HSE06 predicts that BaNiO3-type BaTiSe3 (structure optimized with r2SCAN) (remark: without dispersion, so weakly bound layers or chains may lie too far apart; its Fermi surface is small, so slight doping could change this greatly; this method found a gap on its coarse mesh, which may be false) has a ballistic conductance per unit area across the (0001) plane of 0.0208 ×10¹⁵ S/m², a ballistic conductance per unit area across the (10-10) plane of 0.0183 ×10¹⁵ S/m², a ballistic conductance per unit area across the (11-20) plane of 0.0186 ×10¹⁵ S/m² and a ballistic conductance per unit area across the (10-11) plane of 0.0191 ×10¹⁵ S/m².
DD-PBE0 gives N-doped amorphous Ga-Zn-O (one N_O, Ga:Zn = 1:5) (in place of an O atom that had two Ga neighbors at 1.82 and 1.84 Å and one Zn neighbor at 1.98 Å) (remark: a learned potential made the glass; not checked against measurements, and a related check on crystals missed; a single hole may be bound too weakly; one site in one model) an effective electron correlation energy (U) of 1.19 eV.
transition-state theory on optB88-vdW//r2SCAN+rVV10 gives the reaction O-H* + Mo(PhEt)2 → O-Mo(PhEt)(PhEt·H)* (Mo(PhEt)2 = bis(ethylbenzene)molybdenum) on hydroxylated ZrO2(-111) in the monoclinic phase, with 4.5 bridging OH/nm² (cell footprint 1.33 nm², gas pressure set to 10 Pa) (remark: r2SCAN+rVV10 missed its lab check on sticking probabilities; a lower path may exist; with estimated vibrations) an Arrhenius activation energy for reaction from the adsorbed state (250 °C) of 1.15 eV, a log10 of the rate constant from the adsorbed state in s⁻¹ at 250 °C of 2.0, a log10 of the backward rate constant (s⁻¹) at 250 °C of 5.6 and a log10(forward TOF / s⁻¹) at 250 °C, without the back reaction of -1.5.
HSE06 predicts that a C atom occupying an Al lattice site in wurtzite AlN [P63mc, no. 186] (charge 0, spin 1/2, about Cs symmetry, nucleus: Al with 4 N at 1.87 to 1.94 Å, 2.76 Å from the atom with the most spin, mean of 2 alike) (remark: the sign means little, as η is near 1) has a ²⁷Al quadrupolar coupling constant of -3.99 MHz and a ηQ of 0.93.
PBEsol on r2SCAN geometries gives interstitial Ru in amorphous SiOCN containing 11% H (q = -1 e, Fermi level in mid-gap, arithmetic mean over the global-minimum sites of the cells) (remark: not checked against measurements; the glass is a bond-switching model) a dissolution energy relative to bulk Ru of 3.80 eV and an incorporation energy relative to an isolated Ru atom of -3.97 eV.
LAK with a full core hole on r2SCAN geometries predicts that an O atom (of a hydroxyl; neighbours Ga at 2.00 Å (which has 4 O), Zn at 2.04 Å (4 O), Zn at 2.10 Å (4 O); H at 0.983 Å; 0.98 Å from the defect) at interstitial H (charge +1; as a hydroxyl; nearest metals Ga at 2.4 Å, Zn at 2.4 Å, Zn at 2.6 Å, Zn at 2.9 Å and Zn at 3.2 Å) in a-InGaZnO4 (cooling rate 270 K/ps) (smeared by 1 eV, energy axis anchored to the peak position measured for ZnO) (remark: not checked against measurements; a learned potential made the glass) has a cross-section at the top of the only O K-edge NEXAFS peak of 1.64 Mb.
RPBE//rev-vdW-DF2 gives an adlayer of atomic H on Si-terminated ZrSi2(021) (axes c < a < b) (0.92 nm² cell) (remark: not checked against measurements; at best metastable in rev-vdW-DF2) a mean formation energy per adsorbate at 21.8 per nm², against H2(g) of 0.04 eV.
CCSD(T)//ωB97X-D3(BJ) predicts that the removal of one chlorine atom from an isolated WCl3(NH2) molecule to leave WCl2(NH2) (remark: not checked against measurements) has a bond dissociation energy at 0 K of 3.68 eV.
ωB97M-V//r2SCAN+rVV10 predicts that the etch step (*F)3(*O)2(*OH)HfF → the surface without it + HfF4(g) (HfF4 leaving; once the site has reacted with 4 HF) on clean amorphous HfO2 surface (A = 1.19 nm² per surface cell) (remark: not checked against measurements; one patch of a glass that a learned potential made; the products lie above the transition state; the saddle covers only part of the step) has an activation barrier of 2.08 eV and an Ea,overall (largest rise from any state to a later one, incl. desorption) of 4.20 eV.
ωB97X-D3(BJ) gives gaseous Co(CO)2(NO)(N2) (name: dicarbonyl(dinitrogen)(nitrosyl)cobalt) a net atomic charge of cobalt in the Hirshfeld scheme of 0.03 e, a sum of the C and O Hirshfeld charges in each carbonyl ligand of 0.01 e, a Hirshfeld charge on the nitrosyl ligand of -0.14 e and a Hirshfeld charge on the dinitrogen ligand of 0.09 e.
B2GP-PLYP-D3(BJ)//ωB97X-D3(BJ) predicts that the gas-phase dissociation Sn(allyl)2 → Sn(allyl) + allyl (remark: not checked against measurements) has a bond dissociation energy at 0 K of 1.84 eV.
PBEsol predicts that TiO2:C (rutile, 1 C_Ti in 8 f.u.) (stress-free, space group Cm, the ideal rutile cell's axes a ≤ b) (remark: the same calculation in PBEsol on the r2SCAN+rVV10 structure missed its lab check) has a clamped-ion permittivity ε∞,a of 5.84, a b-axis optical permittivity of 6.02 and a cc component of the high-frequency dielectric tensor ε∞ of 7.34.
B2GP-PLYP-D3(BJ)//ωB97X-D3(BJ) predicts that the gas-phase dissociative ionization e⁻ + MoPhF5 → MoF5⁺ + Ph + 2 e⁻ (remark: not checked against measurements) has a 0 K thermochemical threshold energy of 11.62 eV.
r2SCAN-D4//ωB97X-D3(BJ) gives gaseous AsH2(iPr) (name: isopropylarsine) an adiabatic ionisation potential (AIP) of 8.54 eV.
harmonic transition-state theory on optB88-vdW//rev-vdW-DF2 predicts that the reaction Ir(hfac)* + O* → Ir* + CF3C(O)2CHC(CF3)O* on Ir(111) (hfac: hexafluoroacetylacetonate) (remark: the same calculation in rev-vdW-DF2 missed its lab check on barriers; the saddle is only one stage's, and another may be higher; DFT didn't follow the whole path) has a log10 of the forward rate coefficient in s⁻¹ per surface site at 200 °C, for unit coverages of the reactants of -11.1, a log10 of the forward rate coefficient in s⁻¹ per surface site at 300 °C, for unit coverages of the reactants of -7.3, a log10 of the forward rate coefficient in s⁻¹ per surface site at 400 °C, for unit coverages of the reactants of -4.6 and a lg(k_rev/s⁻¹) at 300 °C, site-normalised, unit coverages of -0.1.
r2SCAN-D4//ωB97X-D3(BJ) gives gaseous CFCl2 (name: dichlorofluoromethyl radical) (remark: this method's mean absolute error is over its lab check's limit) an AEA of 1.93 eV.